Calculations on Mg3CaH4N4 (P2, monoclinic) with DFT (PBEsol) (remark: without LO-TO splitting) yield a maximum zone-center phonon frequency (no LO-TO splitting) of 3153 1/cm.

Calculations on PtCoW2 (Pmm2, orthorhombic) with r2SCAN+rVV10 yield an electronic DOS in a window of about ±0.2 eV centered on the Fermi energy of 0.516 states/eV per atom and a mean Fermi velocity ⟨v_F⟩ of 4.982 10⁵ m/s.

With HSE06 hybrid DFT, we obtain for CuGaO2 (C2/m, monoclinic) a ρ_calc of 6.211 g/cm^3, an average nearest-neighbor distance ⟨d_NN⟩ of 1.893 Å and an average bond length from Ga to its 6 closest atoms of 1.994 Å. In the lab, CuGaO2 (R-3m) shows a density of 6.034 g/cm³ (X-ray).

Calculations on SnCs2Cl2Br2 (I4/mmm, tetragonal) with DFT-LDA yield a ΔE_f of -1.94 eV atom⁻¹.